{"compound": "Ag2GeK2S4(011) slab", "space_group": "Fddd", "method": "DFT-r2SCAN", "remark": "on (011), next to Ag and S", "H2 dissociation barrier starting from the gas-phase molecule at the r2SCAN level [eV]": 1.371, "DFT-r2SCAN energy of side-by-side H2 dissociation products [eV]": 1.24, "transition-state energy E_TS for dissociative adsorption of H2 (r²SCAN) [eV]": 1.37}
{"compound": "La2MgNi9", "space_group": "R3m", "method": "DFT-r2SCAN", "root-mean-square Fermi speed ⟨v_F²⟩^(1/2) [10⁵ m/s]": 1.90, "ω_p,a [eV]": 2.30, "b-axis plasma energy ħω_p [eV]": 2.30, "plasma frequency for light polarized along c [eV]": 1.92}
{"compound": "La2ZrO5", "space_group": "C2/c", "system": "no spin", "method": "DFT-r2SCAN", "crystal density [g/cm3]": 6.08, "E_coh per atom [eV atom⁻¹]": 7.18}
{"compound": "O48Pm15SbSe8", "space_group": "P1", "method": "a fit to the RPA's screening (on r2SCAN's bands)", "screening parameter [Å⁻¹]": 1.38}